According to PBEsol, cubic strontium magnesium tungstate (+3.6% biaxial strain in the (001) plane, other dimensions held) has an elastic strain energy of 28.38 meV/atom and an average in-plane normal stress (+ tensile, − compressive) of 9.811 GPa.

At the MACE-MPA-0 (machine-learned potential) level, CrFeO3 (R-3) (+1.2% uniaxial strain along [0001]) shows an elastic strain energy of 0.691 meV/atom and a uniaxial tensile stress (negative in compression) of 1.788 GPa.

According to SevenNet-l3i5 (machine-learned potential), L12 Pt3Ni (Pm-3m, #221) (+0.5% biaxial strain in the (001) plane) has an elastic strain energy of 0.530 meV/atom and an average in-plane normal stress (+ tensile, − compressive) of 1.142 GPa.

According to MACE-MPA-0 (machine-learned potential), Cd4SbB3O10 (Cm) (-3% biaxial strain in the (010) plane) has an elastic strain energy of 12.20 meV/atom and an average in-plane normal stress (+ tensile, − compressive) of -5.281 GPa.

At the EAM (force field) level, WFe (Cmmm) (+2% uniaxial strain along [001], other dimensions held) shows an elastic strain energy of 5.999 meV/atom and a uniaxial tensile stress (negative in compression) of 6.830 GPa.

At the PBE level, orthorhombic tantala (Ta2O5) (Pmmn, #59) (+2% biaxial strain in the (100) plane) shows an elastic strain energy of 10.48 meV/atom and an average in-plane normal stress (+ tensile, − compressive) of 5.806 GPa.

At the SevenNet-0 (machine-learned potential) level, orthorhombic Hf2NiCu (Amm2, #38) (-0.5% biaxial strain in the (001) plane) shows an elastic strain energy of 0.225 meV/atom and an average in-plane normal stress (+ tensile, − compressive) of -0.437 GPa.

According to PBE, rhombohedral ordered Sn0.1Ge0.7Si0.2 (R3m, #160) (+1% biaxial strain in the (0001) plane) has an elastic strain energy of 1.833 meV/atom and an average in-plane normal stress (+ tensile, − compressive) of 1.355 GPa.

At the PBEsol level, trigonal Pb2GeS3 (P-3m1, #164) (+1.2% biaxial strain in the (0001) plane) shows an elastic strain energy of 1.788 meV/atom and an average in-plane normal stress (+ tensile, − compressive) of 1.048 GPa.

According to PET-OMAD-S (machine-learned potential), monoclinic TaNbO5 (Pm, #6) (-1.6% biaxial strain in the (001) plane) has an elastic strain energy of 7.784 meV/atom and an average in-plane normal stress (+ tensile, − compressive) of -5.321 GPa.

According to vdW-DF, orthorhombic HfZrTi2O8 (C222, #21) (+2% biaxial strain in the (100) plane, other dimensions held) has an elastic strain energy of 11.40 meV/atom and an average in-plane normal stress (+ tensile, − compressive) of 6.482 GPa.

At the PET-OMat-S (machine-learned potential) level, orthorhombic ordered Hf0.5Ti0.5Si2 (Amm2, #38) (+1.5% uniaxial strain along [100]) shows an elastic strain energy of 2.202 meV/atom and a uniaxial tensile stress (negative in compression) of 2.996 GPa.

At the MACE-MPA-0 (machine-learned potential) level, alpha-cadmium sulphate (Pmn21, #31) (-1.5% uniaxial strain along [001]) shows an elastic strain energy of 0.519 meV/atom and a uniaxial tensile stress (negative in compression) of -0.882 GPa.

According to MACE-MPA-0 (machine-learned potential), cubic ordered Si0.5Sn0.5 (Fm-3m, #225) (+0.75% biaxial strain in the (001) plane) has an elastic strain energy of 1.153 meV/atom and an average in-plane normal stress (+ tensile, − compressive) of 1.083 GPa.

At the PET-MAD-S 1.6 (machine-learned potential) level, trigonal Ta2W2MoN5 (P3m1, #156) (+1.6% biaxial strain in the (0001) plane) shows an elastic strain energy of 9.546 meV/atom and an average in-plane normal stress (+ tensile, − compressive) of 9.109 GPa.

At the r2SCAN+rVV10 level, akimotoite (MgSiO3) (R-3) (-2% uniaxial strain along [0001]) shows an elastic strain energy of 3.978 meV/atom and a uniaxial tensile stress (negative in compression) of -7.354 GPa.

According to SevenNet-0 (machine-learned potential), rhombohedral TaNbMoP3 (R3, #146) (+1.6% biaxial strain in the (10-10) plane, other dimensions held) has an elastic strain energy of 11.05 meV/atom and an average in-plane normal stress (+ tensile, − compressive) of 6.826 GPa.

At the PBE+D3(BJ) level, trigonal WMoS3Te (P3m1, #156) (-1.5% biaxial strain in the (0001) plane) shows an elastic strain energy of 7.357 meV/atom and an average in-plane normal stress (+ tensile, − compressive) of -4.095 GPa.

At the PBE level, orthorhombic Hg2Zn3SeTe4 (Imm2, #44) (-1.5% biaxial strain in the (001) plane) (remark: doubtful) shows an elastic strain energy of 2.292 meV/atom.

According to SevenNet-l3i5 (machine-learned potential), Ti4CN3 (Cmmm) (-1% biaxial strain in the (100) plane) has an elastic strain energy of 3.311 meV/atom and an average in-plane normal stress (+ tensile, − compressive) of -5.502 GPa.

According to PET-OMat-S (machine-learned potential), orthorhombic Mn3CoNi4 (Cmmm, #65) (+0.8% biaxial strain in the (001) plane) has an elastic strain energy of 1.333 meV/atom and an average in-plane normal stress (+ tensile, − compressive) of 2.254 GPa.

According to PBEsol, orthorhombic Cd4HgSe2Te3 (Imm2, #44) (+1% biaxial strain in the (100) plane) has an elastic strain energy of 1.197 meV/atom and an average in-plane normal stress (+ tensile, − compressive) of 0.685 GPa.

At the revPBE level, orthorhombic Pb2ZrGeO6 (Amm2, #38) (-2.4% biaxial strain in the (100) plane) shows an elastic strain energy of 5.094 meV/atom and an average in-plane normal stress (+ tensile, − compressive) of -2.575 GPa.

At the MACE-MPA-0 (machine-learned potential) level, rhombohedral NaLiNb2O6 (R3, #146) (+1.5% biaxial strain in the (11-20) plane, other dimensions held) shows an elastic strain energy of 3.453 meV/atom and an average in-plane normal stress (+ tensile, − compressive) of 2.918 GPa.

According to LDA, trigonal Ge2As2Te5 (P-3m1, #164) (-1% biaxial strain in the (0001) plane) has an elastic strain energy of 1.810 meV/atom and an average in-plane normal stress (+ tensile, − compressive) of -1.036 GPa.

According to SevenNet-0 (machine-learned potential), monoclinic Si2GeO6 (C2, #5) (+1.2% biaxial strain in the (001) plane) has an elastic strain energy of 0.862 meV/atom and an average in-plane normal stress (+ tensile, − compressive) of 0.828 GPa.

According to SevenNet-l3i5 (machine-learned potential), orthorhombic Ta3WN4 (Imm2, #44) (+2% biaxial strain in the (010) plane) has an elastic strain energy of 18.63 meV/atom and an average in-plane normal stress (+ tensile, − compressive) of 13.41 GPa.

According to PET-OMat-S (machine-learned potential), monoclinic dilead molybdate (Pb2MoO5) (C2/m, #12) (+1% uniaxial strain along [010]) has an elastic strain energy of 0.288 meV/atom and a uniaxial tensile stress (negative in compression) of 0.494 GPa.

At the SevenNet-l3i5 (machine-learned potential) level, orthorhombic NiAuSn8 (C222, #21) (+2% biaxial strain in the (001) plane) shows an elastic strain energy of 3.263 meV/atom and an average in-plane normal stress (+ tensile, − compressive) of 1.024 GPa.

According to SevenNet-l3i5 (machine-learned potential), Co15Al4 (P4/mmm) (-3% biaxial strain in the (001) plane) has an elastic strain energy of 9.163 meV/atom and an average in-plane normal stress (+ tensile, − compressive) of -4.627 GPa.

According to PET-OMAD-S (machine-learned potential), L1₁-ordered PtCu (+0.5% biaxial strain in the (0001) plane) has an elastic strain energy of 0.787 meV/atom and an average in-plane normal stress (+ tensile, − compressive) of 1.854 GPa.

At the MACE-MPA-0 (machine-learned potential) level, monoclinic Fe3CoMn3 (Cm, #8) (-1% biaxial strain in the (100) plane) shows an elastic strain energy of 1.556 meV/atom and an average in-plane normal stress (+ tensile, − compressive) of -2.477 GPa.